First-principles data

Within DD-r2SCAN, vanadium (V, which isn't a vacancy) on Si's site next to a vacancy of C in 4H-SiC (P63mc) (on the hexagonal site of C and the hexagonal site of Si, net spin 1 μB at charge +2 and 2 μB at charge +1, in a metastable form at charge +2) (remark: such values missed their lab check) is found to have a 0 K emission peak width (FWHM) for capture of a CBM electron by the +2 charge state of 0.36 eV.